Computed values

## Nb<sub>2</sub>MoIr [Fm-3m, no. 225]
PET-OMat-S (machine-learned potential) results
energy of formation: -0.27 eV/atom